Cr6GaSi (Pm-3) | r²SCAN | CIE 1976 lightness 79 | a* value 1 | b* coordinate in CIELAB colour space -1 | chroma C* 2
YMgNi₂In₄ (Amm2) | r²SCAN | CIE 1976 lightness 79 | a* value -1 | b* coordinate in CIELAB colour space 0.00 | chroma C* 1
LaPd₈Cu₄ (I4/mmm) | r²SCAN | CIE 1976 lightness 78 | a* value 2 | b* coordinate in CIELAB colour space 2 | chroma C* 3
HoRu₂P₂ (I4/mmm) | r²SCAN | CIE 1976 lightness 73 | a* value 1 | b* coordinate in CIELAB colour space 5 | chroma C* 5
Na₃Li₄Sn₂ (P-3m1) | r²SCAN | CIE 1976 lightness 62 | a* value 16 | b* coordinate in CIELAB colour space -6 | chroma C* 17
Sc3ZrS4 (P2/c) | r²SCAN | CIE 1976 lightness 88 | a* value -2 | b* coordinate in CIELAB colour space 16 | chroma C* 16
TiTa₃Mn₄ (P4/mmm) | r²SCAN | CIE 1976 lightness 81 | a* value 0.00 | b* coordinate in CIELAB colour space -2 | chroma C* 2
YNiAu (C2/m) | r²SCAN | CIE 1976 lightness 80 | a* value 1 | b* coordinate in CIELAB colour space 1 | chroma C* 2